Computed values

Calculations on GeSnO₄ [No. 14] with hybrid DFT (HSE06) yield a theoretical smallest direct gap of 3.050 eV.
Calculations on gamma′-GaSe [R-3m] (-4.5% biaxial strain in the (0001) plane) with PBEsol+D3 yield an energy relative to the unstrained cell of 38.94 meV/atom and a mean in-plane stress, positive in tension of -6.201 GPa.
With CHGNet 0.3.0 (machine-learned potential), we obtain for Ti₅Ru [No. 65] (uniaxially strained by +2% along [100]) (remark: doubtful: it relaxed to a cell whose proportions differ from the given one's by over 8%) an energy relative to the unstrained cell of 1.199 meV/atom and a uniaxial stress, positive in tension of 1.167 GPa.
With PET-OMAD-S (machine-learned potential), we obtain for Ta₂NbAsB₂ [No. 38] (same cell size and shape as Ta₂NbAsP₂) (remark: without LO-TO splitting) a highest zone-center phonon frequency of 426 cm-1.
Calculations on V₂Pt₃Zn [No. 123] (+1.5% [001] uniaxial strain, lateral dimensions fixed) with DFT (r2SCAN) yield a lowest optical phonon at the zone centre (negative if imaginary) of 61.33 cm⁻¹.
Calculations on MgLaAl2 [P4/mmm] with SCAN yield a volume of 23.5 Å³/atom.
Calculations on SrLa [No. 129] with DFT-PBEsol yield a density of 4.486 g/cm³, a mean distance to the nearest neighbour of 3.694 Å, a lattice constant a of 3.835 Å, a lattice constant c of 11.41 Å and a mean distance from the Sr site to its 12 nearest neighbours of 4.021 Å.
With DFT-PBEsol, we obtain for LaPtIn₃ [No. 107] a lowest optical phonon at the zone centre (negative if imaginary) of 30.25 cm⁻¹.
Calculations on Pt₄Pd₆LiZn [No. 139] with MACE-MPA-0 (machine-learned potential) yield a shear modulus (Hill average) of 58.87 GPa, a Young's modulus (Hill average) of 157.8 GPa, an elastic constant C11 of 221.2 GPa, an elastic constant C12 of 141.1 GPa, an elastic constant C13 of 142.1 GPa and an elastic constant C33 of 191.2 GPa.
With AM05, we obtain for Hf₂Pt₃ [No. 139] a density of states within about 0.2 eV of the Fermi level of 0.424 states/eV per atom.
Calculations on MgPb7SSe7 [P3m1] with DFT (r2SCAN) yield a formation energy of -0.64 eV/atom.
Calculations on La₂Co₂GeSi [No. 99] with DFT (r2SCAN) yield a lattice constant a of 4.142 Å, a lattice constant c of 7.140 Å, a density of 6.729 g/cm³ and a mean distance to the nearest neighbour of 2.574 Å.